Simulation summary

PBEsol predicts that Fe3Al4 (C2/m) has a mean distance from Al to its 6 nearest neighbours of 2.513 Å. r2SCAN predicts that IrAlO4 (P2_1/c) has a mean distance from Al to its 6 nearest neighbours of 1.896 Å. PBEsol gives Y3Al3In2N8 (P2/m) a mean distance from Al to its 6 nearest neighbours of 2.273 Å. PBEsol gives In4AlGaAs4Sb2 (C2/m) a mean distance from Al to its 6 nearest neighbours of 2.660 Å and a mean distance from Ga to its 6 nearest neighbours of 2.691 Å. HSE06 predicts that Sc4AlInN6 (Cmmm) has a mean distance from Al to its 6 nearest neighbours of 2.184 Å. r2SCAN gives Ca2Al3Se6 (C2/m) a mean distance from Al to its 6 nearest neighbours of 2.620 Å. r2SCAN gives Hf2WAl2Ga (C2/m) a mean distance from Al to its 6 nearest neighbours of 2.631 Å and a mean distance from Ga to its 6 nearest neighbours of 2.626 Å. r2SCAN gives Y3AlInN5 (Imm2) a mean distance from Al to its 6 nearest neighbours of 2.262 Å. PBEsol predicts that AlGaBi2S4 (C2/m) has a mean distance from Al to its 6 nearest neighbours of 2.409 Å and a mean distance from Ga to its 6 nearest neighbours of 2.438 Å.